DFT results

crystal; space group; system; functional; remark; result
Co3TaTi2; Imma; (001) slab, 17.6 Å film; r²SCAN; -; "nearest-neighbor distance averaged over all atoms 2.489 Å; extent of the slab's atomic coordinates along the surface normal 16.13 Å; minimum atomic pair distance r_min 2.358 Å"
Hf4ZnGa; P4/mcc; -; GGA-PBEsol; -; formation energy from the elements -0.28 eV atom⁻¹
RbKBi2O4; C2; -; HSE; -; formation energy from the elements -1.30 eV atom⁻¹
HfMoNb2; F-43m; -; GGA-PBEsol; -; density of states N(E) averaged over approximately EF ± 0.4 eV 1.368 states/eV per atom
P2ScZr; R-3m; Hf_{Zr} defect, 1 in 7; r²SCAN; -; energy of substitution 0.22 eV
Ba4Se3Te; Pmmm; -; GGA-PBEsol; -; cell volume per atom 37.0 Å³/atom
Fe2NiPd; I4/mmm; -; GGA-PBEsol; without LO-TO splitting; highest phonon wavenumber at q = 0 (without LO–TO splitting) 273 cm⁻¹
Al4Ir3La2Pd; P-4m2; -; rev-vdW-DF2; -; density of states N(E) averaged over approximately EF ± 0.4 eV 0.640 states/eV per atom
GaGe2SnTi2; P1; -; r²SCAN; -; cell volume per atom 17.2 Å³/atom
BaRh6Si4; P-6m2; Pb substituting for Si (9-fold site), 1 in 12; r²SCAN; -; density of states N(E) averaged over approximately EF ± 0.4 eV 0.365 states/eV per atom
Al2GaInS6; C2/c; neutral Va_{S} defect (next to 1 Al, 1 Ga and 1 In), 40-atom cell; r²SCAN; -; "average nearest-neighbor outward relaxation at the defect site 0.165 Å; largest host-atom relaxation distance 1.228 Å"
Zr3V2C5; R-3m; Ti substituting for Zr (site 2 of 2), 1 in 12; r²SCAN; doubtful: the cells may differ in a second way, such as a distortion that only some of them made, so their differences needn't come from the stated change; density of states N(E) averaged over approximately EF ± 0.4 eV 0.281 states/eV per atom
TaVSi; P-62m; neutral V-on-Si antisite (6-fold site), 27-atom cell; mBEEF; doubtful; "density of states N(E) averaged over approximately EF ± 0.4 eV 0.503 states/eV per atom; spin polarisation near the Fermi level -5.52 %; total spin magnetic moment of the cell 8.939 Bohr magnetons; highest spin magnetic moment among all atomic sites 1.318 Bohr magnetons"
BaMg2S3; Immm; (010) slab, 12.9 Å film; GGA-PBEsol; -; calculated Eg^dir 1.640 eV
Zr2PdAl; -; (110) film, about 11 Å thick, with In for the outermost Al; HSE; -; calculated bandgap 0.00 eV
Ag8In; I4/mmm; (100) surface, 17.3 Å film; vdW-DF2; doubtful: it includes the strain energy of another functional's geometry; E_surf 0.71 J m-2